Computed values

Calculations on Sn3SiO8 [P3] with r2SCAN meta-GGA (remark: doubtful: the cell and its end members may not have kept one structure) yield an excess enthalpy over a mechanical mixture of P6322 SiO₂ and P6322 SnO₂ of 10.33 meV per atom.